Calculated properties

- HfZr2N3 (space group I4/mmm), substitutional carbon on the nitrogen site (next to 4 Hf and 2 Zr), 6.67% C doping: DFT (r2SCAN) lattice constant a 3.230 Å, lattice constant c 13.74 Å, mean distance from the doped site to its 6 nearest neighbours 2.281 Å, change in volume per atom 0.492 %
- Mg2SSe (space group R-3m), (11-20) surface, 5.6 Å film: HSE06@PBE electron affinity 3.86 eV
- La3Sc (space group Imm2), (100) face, 5.4 Å slab: DFT-PBEsol surface energy 0.95 J/m2
- K2TaNbO6 (space group Pmm2), Hf substituting for Ta, 1 in 4: SevenNet-0 (machine-learned potential) substitution energy -0.26 eV